Simulation summary

compound  symmetry  case  method  remark  result
an extra Y atom in amorphous Ta40W35Si25  -  relaxed from the largest voids, mean over sites  r²SCAN  a learned potential made the glass  net atomic charge of Y at its resting site from Bader analysis 1.33 e; Bader atomic volume of Y in the relaxed resting position 13.9 Å3; magnetic moment of Y at rest 0 μ_B; distance from Y to its nearest neighbor at rest 2.67 angstrom
one extra Y atom in porous carbon-doped silicon oxide (SiCOH) with two methyl groups for each three Si  -  q = +2, average of the lowest-energy sites of the cells  r²SCAN  the glass is a bond-switching model  Bader charge of Y 1.92 e; total spin moment of the cell 1 μ_B
corundum (Al2O3)  -  substitutional yttrium on the aluminum site adjacent to substitutional yttrium on the aluminum site, charge 0, atom: Y with 9 O at 2.05 to 3.06 Å, part of the defect  r²SCAN  -  ground-state Bader charge of Y 2.17 e
one Y interstitial in phosphorus-doped silica glass with one P per eight Si  -  q = +2, average of the lowest-energy sites of the cells  r²SCAN  the glass is a bond-switching model; charge or spin leaves the guest in some cells; an electronic state is unsure  Bader charge of Y 2.33 e; total spin moment of the cell 1 μ_B
hexagonal NbN  P-6m2  yttrium diffusion by exchange with a vacancy, on the Nb sublattice, in a pair with one Nb vacancy  r²SCAN  -  Bader charge of Y in the lowest-energy configuration 1.74 e; local magnetic moment on Y in the most stable configuration 0 μ_B; relaxation volume Ω_rel of the lowest-energy state 0.9 Å3; minimum Y-N distance in the ground state 2.27 angstrom; minimum Y-Nb distance in the ground state 2.89 angstrom
bixbyite Y2O3  -  substitutional germanium on the yttrium site adjacent to the oxygen vacancy, Y site (6 × O, 2.25–2.33 Å), q = -3  r²SCAN  -  Bader charge of one Y atom 3.5 Å from the defect center 2.14 e; Bader charge of one Y atom 3.6 Å from the defect center 2.15 e; Bader charge of one O atom 3.6 Å from the defect center -1.49 e; q_Bader(O) averaged over 2 atoms 3.7 Å from the defect center -1.48 e; q_Bader(O) averaged over 3 atoms 3.9 Å from the defect center -1.45 e; Bader charge of one Y atom 4.0 Å from the defect center 2.20 e